Q: What does RPBE on rescaled r2SCAN geometries give for a free-standing (111) nanofilm (thickness 3.92 nm) of copper (Fm-3m, No. 225) (19-layer slab at 300 K, current in the [10-1] direction) (remark: not checked against measurements)?
A: The conductance per unit width in the ballistic limit (Fermi energy shifted by -0.2 eV) is 56.4 G₀/nm, the conductance per unit width in the ballistic limit (Fermi energy shifted by -0.1 eV) is 57.0 G₀/nm, the conductance per unit width in the ballistic limit (Fermi energy shifted by +0.1 eV) is 57.8 G₀/nm and the conductance per unit width in the ballistic limit (Fermi energy shifted by +0.2 eV) is 58.0 G₀/nm.

Q: What does r2SCAN+rVV10//rev-vdW-DF2 give for the reaction Ir(C2H4)2Cp(g) + 125/12 O2(g) → Ir(s) + 9 CO2(g) + 11/3 H2(g) + 17/6 H2O(g) (remark: this method missed its lab check, putting depositions too far uphill)?
A: The E$_{elec}$(products) − E$_{elec}$(reactants) is -42.77 eV, the free energy of reaction, ΔG$_{r}$, at 200 °C and a partial pressure of 1 bar for each gas is -45.23 eV, the free energy of reaction, ΔG$_{r}$, at 300 °C and a partial pressure of 1 bar for each gas is -45.68 eV and the free energy of reaction, ΔG$_{r}$, at 400 °C and a partial pressure of 1 bar for each gas is -46.14 eV.

Q: What does DD-PBE0 on HSE06 geometries give for C on Si's site next to interstitial O in alpha-quartz SiO2 (P3221) (charge -1, spin 1/2, about C1 symmetry, nucleus: Si with 4 O at 1.58 to 1.63 Å, 3.59 Å from the atom with the most spin) (remark: this charge is never the stable one)?
A: The Voronoi atomic spin population ρ is 0.001 electrons.

Q: What does harmonic transition-state theory on r2SCAN+rVV10//rev-vdW-DF2 give for the reaction CHOH* → HCO* + H* on Si-terminated NbSi2(10-12) (remark: the same calculation in rev-vdW-DF2 missed its lab check on barriers; the surface itself rearranges)?
A: The log10 of the forward rate constant in s⁻¹ at 200 °C is 8.8, the log10 of the forward rate constant in s⁻¹ at 300 °C is 9.6, the log10 of the forward rate constant in s⁻¹ at 400 °C is 10.1 and the log10 of the reverse rate constant in s⁻¹ at 300 °C, per site at unit coverages is 2.0.

Task: estimate the HSE06 ΔSCF on r2SCAN+rVV10 geometries result for a surface O atom (bonded to 3 Zn, and to Hf of the adsorbate; level with the adsorbate-free surface's top heavy atom; one of 2 alike) beside the adsorbed product of the step HfCl4 → HfCl3* + Cl* on bare wurtzite ZnO(10-10) (coverage 0.75 per nm²) (remark: its lab check passed, but had no case like this; the product may have lower forms).
Answer: E$_{B}$(O 1s) (adsorbate-free surface E$_{vac}$ = 0, calibrated to one experimental line) 535.99 eV and O 1s binding energy shift relative to the substrate peak 0.62 eV

Task: estimate the GGA-PBEsol result for aluminum-doped TiO$_{2}$ anatase (2 Al in place of titanium and 1 vacant oxygen site in 8 formula units) (lowest arrangement found, (101) film at 0% biaxial strain, space group P-1) (remark: not checked against measurements; the anatase cell is partly reconstructed; for one orientation of the dopants).
Answer: calculated E$_{g}$ 2.8 eV

Q: What does r2SCAN-D4//ωB97X-D3(BJ) give for the gas-phase dissociative electron attachment e⁻ + MnCl(CO)4 → Mn(CO)4⁻ + Cl (remark: not checked against measurements; the double hybrid and the other functionals disagree)?
A: The thermochemical reaction threshold ΔE(0 K) is 1.29 eV.

Q: What does r2SCAN on HSE06 geometries give for a gallium-on-silicon substitution in beta-trisilicon tetranitride (P6$_{3}$/m, No. 176) (charge 0, spin 1/2, about Cs symmetry, nucleus: N with 3 Si at 1.74 to 1.76 Å, 2.82 Å from the atom with the most spin, mean of 2 alike) (remark: in a test radical the isotropic part was over 25% off the all-electron value)?
A: The a$_{iso}$(¹⁴N) is 8.86 MHz and the dipolar hyperfine coupling T of ¹⁴N (A∥ = A$_{iso}$ + 2T) is 6.14 MHz.

Q: What does HSE06 on r2SCAN geometries (VASP) give for B on Si's site at the coherent twin boundary on (111) in Si (Fd-3m) (charge 0, with its carrier, as in a heavily doped crystal) (remark: not checked against measurements; the cell has little or no gap)?
A: The E$_{seg}$ at the site nearest the fault plane, negative for binding is 0.010 eV and the ΔE$_{seg}$ (most favorable site near the fault, negative = segregation favored) is -0.014 eV.

Task: estimate the r2SCAN meta-GGA result for an O atom (bonded to 3 In; 2.68 Å from the defect) at interstitial H (charge -1; as H on metal; nearest metals Zn at 1.6 Å, Zn at 2.0 Å, Ga at 2.5 Å, In at 3.2 Å and In at 3.2 Å) in amorphous 4:2:3 indium-gallium-zinc oxide (remark: not checked against measurements; a learned potential made the glass; usually not the lowest form at this charge; without the cell's charged background, about 0.2 eV higher per unit of positive charge; with the core hole its sign may differ).
Answer: O 1s BE shift (initial state only) vs. mean O BE of the defect-free film -0.12 eV and change in the atom's initial-state O 1s binding energy on introducing the defect -0.04 eV

Task: estimate the HSE06 on r2SCAN geometries result for a Zn atom (neighbours O at 1.89, 1.94, 2.07, 2.19 and 2.37 Å; nearest metal Ga at 2.92 Å; 3.93 Å from the defect) at interstitial H (charge 0; as H on metal; nearest metals Zn at 1.7 Å, Zn at 1.8 Å, Ga at 3.1 Å, Zn at 3.4 Å and Ga at 3.6 Å) in a-InGaZnO$_{4}$ at a low density of 5.53 g/cm³ (remark: a learned potential made the glass; the structure isn't a minimum in HSE06; the isotropic part lacks core polarization; this form is never the stable one in HSE06).
Answer: ⁶⁷Zn Fermi contact coupling constant -12.6 MHz, smallest-magnitude principal value of the ⁶⁷Zn hyperfine tensor -10.5 MHz, intermediate-magnitude principal component of the zinc-67 hyperfine interaction -12.4 MHz and principal ⁶⁷Zn hyperfine coupling constant of largest magnitude -14.9 MHz

Task: estimate the ωB97M-V without VV10//ωB97X-D3(BJ) result for gaseous GaHBr2 (name: dibromohydridogallium).
Answer: total dipole moment 1.50 D